reaction Ru(cymene)(chd)* → Ru(cyclo[CH2CHCHCHCHCH])(cymene)* + H* on Ru(10-15) precovered with 11.8 H per nm², 1.69 nm² cell, chd: 1,3-cyclohexadiene, cymene: p-cymene by harmonic transition-state theory on RPBE//rev-vdW-DF2 (remark: an adsorbate's ring lies on the surface, and has nearly left its metal; an adsorbed state may be short-lived; it may split as it lands; no saddle, as the path falls straight to the products; may be too fast, as any rise to the separated fragments isn't counted; the reactant is unbound in this method, so this means little) → log10(k<sub>f</sub>/s⁻¹) at 200 °C 11.6, log10(k<sub>f</sub>/s⁻¹) at 300 °C 11.8, log10(k<sub>f</sub>/s⁻¹) at 400 °C 11.9